Computed values

crystal, space group, functional, remark, result
PbGe, "F4̄3m, #216", PET-OMAD-S (machine-learned potential), -, Voigt–Reuss–Hill shear modulus 10.57 GPa; Hill-averaged Young's modulus 29.08 GPa; elastic stiffness constant C11 45.65 GPa; elastic stiffness constant C12 35.62 GPa; elastic stiffness constant C44 17.33 GPa
NiCuAl₃, "P3m1, #156", PET-OMat-S (machine-learned potential), -, Voigt–Reuss–Hill shear modulus 78.50 GPa; Hill-averaged Young's modulus 193.3 GPa; elastic stiffness constant C11 221.8 GPa; elastic stiffness constant C12 77.10 GPa; elastic stiffness constant C13 51.64 GPa; elastic stiffness constant C33 274.4 GPa
ThMoB₄, "Cmmm, #65", SevenNet-0 (machine-learned potential), -, Voigt–Reuss–Hill shear modulus 76.37 GPa; Hill-averaged Young's modulus 203.0 GPa; Poisson's ratio (Voigt–Reuss–Hill average) 0.329; isotropic aggregate VP 5.774 km/s; S-wave velocity of the polycrystalline material 2.915 km/s; θD from the mean sound velocity 431.9 K
SrMgTe₄, "P2₁/c, #14", PBE, -, Voigt–Reuss–Hill shear modulus 11.64 GPa; Hill-averaged Young's modulus 31.00 GPa
MnFeCu₃Ni₃, "P4̄m2, #115", PET-OMat-S (machine-learned potential), -, Voigt–Reuss–Hill shear modulus 62.91 GPa; Hill-averaged Young's modulus 165.9 GPa; elastic stiffness constant C11 195.8 GPa; elastic stiffness constant C12 130.6 GPa; elastic stiffness constant C13 129.5 GPa; elastic stiffness constant C33 198.7 GPa
CdMnSe₂, "Pm, #6", PET-OMat-S (machine-learned potential), -, Voigt–Reuss–Hill shear modulus 12.76 GPa; Hill-averaged Young's modulus 35.01 GPa; frequency of the highest optical mode at Γ in the computed cell 203.3 cm⁻¹; Poisson's ratio (Voigt–Reuss–Hill average) 0.372; isotropic aggregate VP 3.588 km/s; S-wave velocity of the polycrystalline material 1.619 km/s
RuNbO₄, "Cmmm, #65", MACE-MPA-0 (machine-learned potential), -, Voigt–Reuss–Hill shear modulus 58.82 GPa; Hill-averaged Young's modulus 160.9 GPa; Poisson's ratio (Voigt–Reuss–Hill average) 0.368; isotropic aggregate VP 6.782 km/s; S-wave velocity of the polycrystalline material 3.100 km/s; θD from the mean sound velocity 458.6 K
Co₅PtNi₄, "P3m1, #156", EAM (force field), -, Voigt–Reuss–Hill shear modulus 63.80 GPa; Hill-averaged Young's modulus 171.0 GPa; elastic stiffness constant C11 268.0 GPa; elastic stiffness constant C12 155.1 GPa; elastic stiffness constant C13 113.8 GPa; elastic stiffness constant C33 298.9 GPa
B₂NP, "P6̄m2, #187", rev-vdW-DF2, doubtful, Voigt–Reuss–Hill shear modulus 43.70 GPa; Hill-averaged Young's modulus 113.0 GPa; elastic stiffness constant C11 438.1 GPa; elastic stiffness constant C12 229.1 GPa; elastic stiffness constant C13 0.23 GPa; elastic stiffness constant C33 33.14 GPa
MgGeAs₂ (magnesium germanium arsenide), "Pna2₁, #33", PET-OMat-S (machine-learned potential), -, Voigt–Reuss–Hill shear modulus 25.25 GPa; Hill-averaged Young's modulus 64.94 GPa; Poisson's ratio (Voigt–Reuss–Hill average) 0.286; isotropic aggregate VP 4.592 km/s; S-wave velocity of the polycrystalline material 2.514 km/s; θD from the mean sound velocity 283.0 K
Li₇Cu₂N₃, "R3̄m, #166", PBE, -, Voigt–Reuss–Hill shear modulus 41.08 GPa; Hill-averaged Young's modulus 102.6 GPa; elastic stiffness constant C11 114.8 GPa; elastic stiffness constant C12 30.07 GPa; elastic stiffness constant C13 21.46 GPa; elastic stiffness constant C33 272.4 GPa
SrTaNO₂, "Pmc2₁, #26", PBEsol, -, Voigt–Reuss–Hill shear modulus 93.96 GPa; Hill-averaged Young's modulus 238.0 GPa; total energy with respect to the C2/m structure -16.57 meV per atom; Poisson's ratio (Voigt–Reuss–Hill average) 0.266; isotropic aggregate VP 6.077 km/s
La₂TiN₂S₂, "P6̄m2, #187", PET-MAD-S 1.6 (machine-learned potential), -, Voigt–Reuss–Hill shear modulus 28.66 GPa; Hill-averaged Young's modulus 78.76 GPa; elastic stiffness constant C11 159.2 GPa; elastic stiffness constant C12 105.1 GPa; elastic stiffness constant C13 26.65 GPa; elastic stiffness constant C33 308.2 GPa
rock-salt strontium telluride, -, PET-OMat-S (machine-learned potential), -, Voigt–Reuss–Hill shear modulus 20.18 GPa; Hill-averaged Young's modulus 50.45 GPa; elastic stiffness constant C11 75.62 GPa; elastic stiffness constant C12 12.69 GPa; elastic stiffness constant C44 14.87 GPa; Poisson's ratio (Voigt–Reuss–Hill average) 0.250
SrMg₂N₂, "P4mm, #99", SevenNet-l3i5 (machine-learned potential), -, Voigt–Reuss–Hill shear modulus 20.03 GPa; Hill-averaged Young's modulus 54.74 GPa; elastic stiffness constant C11 150.3 GPa; elastic stiffness constant C12 19.52 GPa; elastic stiffness constant C13 37.02 GPa; elastic stiffness constant C33 127.5 GPa
ordered In₀.₇₅Ga₀.₂₅Se, "P3m1, #156", MACE-MPA-0+D3(BJ) (machine-learned potential), -, Voigt–Reuss–Hill shear modulus 15.62 GPa; Hill-averaged Young's modulus 40.07 GPa; elastic stiffness constant C11 71.06 GPa; elastic stiffness constant C12 26.84 GPa; elastic stiffness constant C13 11.08 GPa; elastic stiffness constant C33 47.43 GPa